DFT results

DD-RSH-CAM predicts that a Se-site vacancy (V_Se) in ScAgSrSe3 in Pnma, #62 (4c (0.12, 0.25, 0.87)) (remark: further charges may be stable) has a (0/+2) transition level above the valence band of 0.57 eV and a (0/+2) transition level below the conduction band of 1.48 eV.
DFT-HSE06 predicts that S vacancy in Hf3ZrS8 in R-3m (site 18h at 0.17 0.83 0.09) (remark: further charges may be stable) has a (+1/+2) double donor level above the valence band of 1.62 eV, a (+1/+2) double donor level below the conduction band of 0.09 eV, a (0/+1) donor level above the valence band of 1.68 eV and a (0/+1) donor level below the conduction band of 0.02 eV.
r2SCAN with HSE06 band edges gives interstitial Pd in anatase TiO2 in I41/amd (remark: further charges may be stable) a (+2/+4) transition level above the valence band of 1.39 eV, a (+2/+4) transition level below the conduction band of 2.25 eV, a (+1/+2) double donor level above the valence band of 2.88 eV, a (+1/+2) double donor level below the conduction band of 0.75 eV, a (0/+1) donor level above the valence band of 3.21 eV and a (0/+1) donor level below the conduction band of 0.42 eV.
r2SCAN with HSE06 band edges gives a F-for-O substitution (F_O) in LaGeBO5 stillwellite in P31, #144 (3a site at (0.55, 0.39, 0.66)) a (-1/+1) transition level above the valence band of 3.29 eV and a (-1/+1) transition level below the conduction band of 2.80 eV.
DFT-HSE06 gives Li on Mg's site in YMgInS4 in Imma a (-1/+3) transition level above the valence band of 0.58 eV and a (-1/+3) transition level below the conduction band of 1.14 eV.
DD-RSH-CAM gives a Tl-for-Pb substitution (Tl_Pb) in massicot (PbO) (remark: further charges may be stable) a (-1/+1) transition level above the valence band of 1.34 eV and a (-1/+1) transition level below the conduction band of 2.04 eV.
DFT-HSE06 predicts that Cl on O's site in Pr5Si2O8(SeO3)3F in P-1 (site 2i at 0.36 0.67 0.09) (remark: 4f levels left out) has a (0/+1) donor level above the valence band of 2.24 eV, a (0/+1) donor level below the conduction band of 3.34 eV, a (-1/0) acceptor level above the valence band of 2.94 eV and a (-1/0) acceptor level below the conduction band of 2.64 eV.
DFT-HSE06 gives Cd on Ag's site in AgIr(SO4)2 in C2/m (remark: further charges may be stable) a (0/+1) donor level above the valence band of 2.42 eV and a (0/+1) donor level below the conduction band of 1.21 eV.
DFT-HSE06 gives H in an interstitial position (H_i) in ZnCa2N2 in I4/mmm, #139 a (-1/+1) transition level above the valence band of 1.21 eV and a (-1/+1) transition level below the conduction band of 0.44 eV.
DFT-HSE06 predicts that a N-for-S substitution (N_S) in Ta2Cu3Tl3S8 in C2, #5 (4c (0.17, 1.0, 0.93)) (remark: further charges may be stable) has a (-1/0) acceptor level above the valence band of 0.39 eV and a (-1/0) acceptor level below the conduction band of 2.23 eV.
DFT-HSE06 gives the Be-B pair (Be_Al–B_Al) in AlN a (-1/0) acceptor level above the valence band of 1.51 eV and a (-1/0) acceptor level below the conduction band of 4.09 eV.
r2SCAN+rVV10 with HSE06 band edges predicts that a Ni-for-Zn substitution (Ni_Zn) in In2ZnTeSe3 in P1, #1 has a (0/+1) donor level above the valence band of 0.00 eV, a (0/+1) donor level below the conduction band of 1.66 eV, a (-1/0) acceptor level above the valence band of 1.30 eV and a (-1/0) acceptor level below the conduction band of 0.36 eV.